First-principles data

## rhenium cluster containing 5 atoms, supported on tungsten(110), non-reacted adsorption configuration
DFT-PBEsol results
remark: the same calculation in r2SCAN+rVV10 missed its lab check
energy of the heaped or upright form less the flat-lying form: 1.10 eV

## N in place of one Ni atom 1.6 Å below the Ni/Si-terminated NiSi(010) surface, axes b < a < c, N relaxes off the site
r2SCAN+rVV10 on rescaled rev-vdW-DF2 geometries results
remark: the same calculation in rev-vdW-DF2 missed its lab check on pure metals
formation energy of substitutional N on the Ni site relative to NH3(g) − 3/2 H2(g) and ferromagnetic Ni(s): 1.10 eV
segregation energy ΔE_seg referenced to a like site 5.0 Å beneath the surface (negative values favour this site): -1.84 eV

## InGaZnO4 (space group P2/m, no. 10), Re-for-Ga substitution, ordered cations, spin moment of 1 μB in the +3 charge state and 2 μB in the +2 charge state
HSE06 + one-dimensional multiphonon theory results
remark: other routes probably dominate; depends on where the coupling is taken; such values missed their lab check badly, and real capture can be far faster
electron capture cross section by direct multiphonon emission at 300 K for the defect in charge state +3: 5.9e-18 cm²
electron capture cross section by direct multiphonon emission at 150 K for the defect in charge state +3: 4.3e-18 cm²
electron capture cross section by direct multiphonon emission at 450 K for the defect in charge state +3: 9.4e-18 cm²
nonradiative electron capture coefficient at 300 K, direct multiphonon emission, for a center initially in charge state +3: 1.4e-10 cm³/s
activation energy of the electron capture cross-section near 300 K, charge state +3: 0.03 eV

## bare Pt(111), one impact of a neutral 6.8 eV Xe atom, incident at 30° from the normal, on a line that passes 0.39 Å from Pt at the top and 0.99 Å from Pt 2.3 Å below the top, slab at 0 K
r2SCAN molecular dynamics results
remark: not checked against measurements; one trajectory, not a mean
kinetic energy Ek of Xe after scattering from the surface: 1.94 eV
E_out/Ein for reflected Xe: 28.6 %
polar exit angle θf of scattered Xe, measured from the normal: 28 degrees
deflection angle of the reflected Xe from its incoming direction: 124 degrees